1. cubic BaSiF₆ in No. 225, (110) face, thickness t = 6.0 Å: r²SCAN+D4 γ_surf 0.50 J/m²
2. CsRbPb2Bi2 in Imm2, (010) surface, 14.0 Å film: hybrid DFT (HSE06) γ_surf 0.12 J/m²
3. tetragonal BeCdSn₂As₄ in No. 82, (100) face, thickness t = 5.8 Å: DFT (r2SCAN) γ_surf 0.74 J/m²
4. tetragonal TiFe₂In in No. 123, (110) face, thickness t = 4.2 Å: DFT (PBEsol) (remark: doubtful) γ_surf 1.48 J/m²
5. trigonal SrMgCu₂Ga₂ in No. 164, (112̄0) face, thickness t = 6.4 Å: PET-MAD-S 1.6 (machine-learned potential) γ_surf 1.02 J/m²
6. MgZn2-type CeOs₂, (101̄0) face, thickness t = 9.2 Å: PET-OMat-S (machine-learned potential) γ_surf 1.75 J/m²
7. monoclinic Si₂CGe in No. 12, (010) face, thickness t = 5.3 Å: DFT (r2SCAN) (remark: doubtful: it includes the strain energy of another functional's geometry) γ_surf 0.95 J/m²
8. WSi2C3 in Imm2, (010) surface, 14.3 Å film: hybrid DFT (HSE06) (remark: doubtful: it includes the strain energy of another functional's geometry) γ_surf 1.32 J/m²
9. V2Ru2Ga in Cmcm, (010) surface, 10.6 Å film: PET-MAD-S 1.6 (machine-learned potential) γ_surf 3.03 J/m²
10. orthorhombic Y₃InS in No. 63, (100) face, thickness t = 7.8 Å: hybrid DFT (HSE06) (remark: doubtful: it includes the strain energy of another functional's geometry) γ_surf 1.15 J/m²
11. tetragonal TaNi₄Al₅ in No. 123, (110) face, thickness t = 8.0 Å: DFT (r2SCAN) γ_surf 1.92 J/m²
12. monoclinic Ca₂Pt₂GaSn₃ in No. 8, (010) face, thickness t = 10.9 Å: DFT (PBEsol) γ_surf 0.99 J/m²